KZnSb (P63/mmc)
functional: DFT (r2SCAN)
formation energy per atom: -0.53 eV/atom

CdCr2O5 (C2/c, No. 15)
functional: DFT (PBE)
largest atom-resolved magnetic moment: 2.04 Bohr magnetons
volume magnetization μ0M: 0.48 T
magnitude of the spin polarization at the Fermi level: 100 %
energy of the lowest non-ferromagnetic order relative to the ferromagnetic state: 34.8 meV per magnetic atom